DFT results

Formula	System	Method	Remark	Result
dimerized Si(100)-(2×1) with one terminal Si-H bond per dimer atom	etch step (*Si)2(*SiH)SiF + HF(g) → (*Si)2SiF2 + *SiH2 (HF breaking the Si-Si dimer bond; doped with As; As in place of a subsurface Si, two bonds from the site), A_cell = 1.18 nm²	HSE06-D3(BJ)//r2SCAN+rVV10	a state is metallic, and so sensitive to the k-mesh; for very heavy doping, and the dopant's effect is uncertain by about 0.1 eV; its electronic state is in doubt; its k-points omit Γ, so the gap may be too wide	theoretical electronic band gap of the product-adsorbed thin slab, with surface states included 0.06 eV
β-Si3N4(0001) with a mixed termination of 6.0 NH2 nm⁻² and 6.0 NH nm⁻²	etch step (*N)2(*NH)Si(SH) + HF(g) → (*N)2(*NH)SiF + H2S(g) (HF replacing SH), A_cell = 1.50 nm²	HSE06-D3(BJ)//r2SCAN+rVV10	-	theoretical pre-reaction bandgap of the thin slab with surface states 4.36 eV; slab HOMO energy vs. vacuum before the reaction step -5.16 eV; E_LUMO − E_vac of the slab before reaction -0.80 eV; theoretical Eg of the thin slab at the TS, surface states included 4.32 eV; theoretical HOMO–LUMO gap of the thin slab after the step (including surface states, any gaseous product removed) 4.30 eV; top of the slab's occupied states relative to vacuum at the end of the step, with any evolved gas removed -5.05 eV
amorphous SiO2 with 4.1 OH per nm²	etch step (*O)3SiF + HCl(g) + NH3(g) → (*O)2SiClF + *OH + NH3(g) (HCl breaking the Si-O back bond, with NH3 as the proton's relay), at the Si that starts bonded to F at 1.58, O at 1.60, O at 1.61 and O at 1.63 Å, whose 1.63 Å bond breaks, 1.45 nm² cell	r2SCAN+rVV10	one patch of a glass that a learned potential made; one site of one small amorphous model; the reference surface relaxed to a lower form; the surface is metastable, as it has a lower form	theoretical pre-reaction bandgap of the thin slab with surface states 6.22 eV; theoretical HOMO–LUMO gap of the thin slab after the step (including surface states, any gaseous product removed) 6.19 eV